1. interface between Ru(0001) and CaF<sub>2</sub>(111) (fluorite type): r²SCAN+rVV10 interface spacing 2.37 Å